With DFT-r2SCAN, we obtain for interstitial Ru diffusion in wurtzite BeO (path: the lowest for long-range travel within one plane, charge +1) (remark: a rival form or path lies close; the supercell may bias an open shell's anisotropy; a doubtful electronic state; not checked against measurements) an activation energy for migration under hydrostatic strain, volume change -1.5% of 1.175 eV, an activation energy for migration under hydrostatic strain, volume change +1.5% of 1.208 eV, an E_m at +2% biaxial (001) in-plane strain of 0.984 eV, an E_m under [100] uniaxial stress at -1% strain (most favourable orientation) of 1.223 eV and an E_m under [100] uniaxial stress at +1% strain (most favourable orientation) of 1.097 eV.

Calculations on interstitial Ta diffusion in theta-Al2O3 (path: the lowest for long-range travel along one line, charge +2) with DFT-r2SCAN (remark: a rival form or path lies close; the supercell may bias an open shell's anisotropy; not checked against measurements) yield an activation energy for migration under hydrostatic strain, volume change -1.5% of 1.672 eV, an activation energy for migration under hydrostatic strain, volume change +1.5% of 1.661 eV, an E_m at +2% biaxial (001) in-plane strain of 1.703 eV, an activation energy for migration with uniaxial stress along [100] giving -1% strain of 1.723 eV and an activation energy for migration with uniaxial stress along [100] giving +1% strain of 1.616 eV.

With DFT-r2SCAN, we obtain for interstitial Ga diffusion in α-quartz GeO2 (path: the lowest for long-range travel along one line, charge +3) (remark: a rival form or path lies close; not checked against measurements) an activation energy for migration under hydrostatic strain, volume change -1.5% of 0.372 eV, an activation energy for migration under hydrostatic strain, volume change +1.5% of 0.381 eV, an E_m at -2% biaxial (001) in-plane strain of 0.381 eV, an E_m at +2% biaxial (001) in-plane strain of 0.365 eV, an E_m under [100] uniaxial stress at -1% strain (most favourable orientation) of 0.359 eV and an E_m under [100] uniaxial stress at +1% strain (most favourable orientation) of 0.365 eV.

With DFT-r2SCAN, we obtain for interstitial Br diffusion in anatase (TiO2) (path: the lowest for long-range travel, charge +1) (remark: not checked against measurements) an activation energy for migration under hydrostatic strain, volume change -1.5% of 1.119 eV, an activation energy for migration under hydrostatic strain, volume change +1.5% of 1.066 eV, an E_m at -2% biaxial (001) in-plane strain of 1.282 eV, an E_m under [100] uniaxial stress at -1% strain (most favourable orientation) of 1.014 eV and an E_m under [100] uniaxial stress at +1% strain (most favourable orientation) of 0.932 eV.

With DFT-r2SCAN, we obtain for P migration by the vacancy mechanism in zinc-blende CdTe in F-43m (path: the lowest for long-range travel, on Te's site, paired with a vacancy of Te, charge +1) (remark: not checked against measurements) an activation energy for migration under hydrostatic strain, volume change -1.5% of 1.662 eV, an activation energy for migration under hydrostatic strain, volume change +1.5% of 1.869 eV, a lowest migration barrier over all orientations under -2% biaxial strain in the (001) plane of 1.418 eV, a lowest migration barrier over all orientations under +2% biaxial strain in the (001) plane of 1.723 eV, an E_m under [110] uniaxial stress at -1% strain (most favourable orientation) of 1.673 eV and an E_m under [110] uniaxial stress at +1% strain (most favourable orientation) of 1.756 eV.

With DFT-PBEsol, we obtain for Ta-vacancy-assisted migration of Ta-site vanadium in α-Ta (path: the lowest for long-range travel) (remark: a rival form or path lies close; this method missed its lab check) an activation energy for migration under hydrostatic strain, volume change -1.5% of 1.002 eV, an activation energy for migration under hydrostatic strain, volume change +1.5% of 0.936 eV, a lowest migration barrier over all orientations under -2% biaxial strain in the (110) plane of 0.975 eV, a lowest migration barrier over all orientations under +2% biaxial strain in the (110) plane of 0.878 eV, an E_m under [100] uniaxial stress at -1% strain (most favourable orientation) of 0.973 eV and an E_m under [100] uniaxial stress at +1% strain (most favourable orientation) of 0.964 eV.

Calculations on C-vacancy-assisted migration of C-site In in diamond (C) (path: the lowest for long-range travel, charge -2) with DFT-r2SCAN (remark: depends on the cell's size; this method missed its lab check) yield an activation energy for migration under hydrostatic strain, volume change -1.5% of 10.299 eV, an activation energy for migration under hydrostatic strain, volume change +1.5% of 9.771 eV, a lowest migration barrier over all orientations under -2% biaxial strain in the (001) plane of 9.832 eV, a lowest migration barrier over all orientations under +2% biaxial strain in the (001) plane of 9.022 eV, an E_m under [110] uniaxial stress at -1% strain (most favourable orientation) of 9.884 eV and an E_m under [110] uniaxial stress at +1% strain (most favourable orientation) of 9.941 eV.

Calculations on interstitial Pt diffusion in alpha-CaF2 (path: the lowest for long-range travel, charge 0) with DFT-r2SCAN (remark: a rival form or path lies close; not checked against measurements) yield an activation energy for migration under hydrostatic strain, volume change -1.5% of 0.781 eV, an activation energy for migration under hydrostatic strain, volume change +1.5% of 0.797 eV, a lowest migration barrier over all orientations under +2% biaxial strain in the (001) plane of 0.782 eV, an E_m under [110] uniaxial stress at -1% strain (most favourable orientation) of 0.843 eV and an E_m under [110] uniaxial stress at +1% strain (most favourable orientation) of 0.858 eV.

Calculations on O-vacancy-assisted migration of O-site S in HfSiO4 in I41/amd (path: the lowest for long-range travel, charge 0) with DFT-r2SCAN (remark: a rival form or path lies close; not checked against measurements) yield an activation energy for migration under hydrostatic strain, volume change -1.5% of 4.079 eV, an activation energy for migration under hydrostatic strain, volume change +1.5% of 3.910 eV, an E_m at -2% biaxial (001) in-plane strain of 4.230 eV, an E_m at +2% biaxial (001) in-plane strain of 3.578 eV, an E_m under [100] uniaxial stress at -1% strain (most favourable orientation) of 3.980 eV and an E_m under [100] uniaxial stress at +1% strain (most favourable orientation) of 3.828 eV.

Calculations on Sc-vacancy-assisted migration of Sc-site Ca in C-type Sc2O3 (path: the lowest for long-range travel, charge -4) with DFT-r2SCAN (remark: the pair may not be bound; a rival form or path lies close; not checked against measurements) yield an activation energy for migration under hydrostatic strain, volume change -1.5% of 2.478 eV, an activation energy for migration under hydrostatic strain, volume change +1.5% of 2.454 eV, a lowest migration barrier over all orientations under -2% biaxial strain in the (001) plane of 2.345 eV, a lowest migration barrier over all orientations under +2% biaxial strain in the (001) plane of 2.264 eV, an E_m under [110] uniaxial stress at -1% strain (most favourable orientation) of 2.425 eV and an E_m under [110] uniaxial stress at +1% strain (most favourable orientation) of 2.466 eV.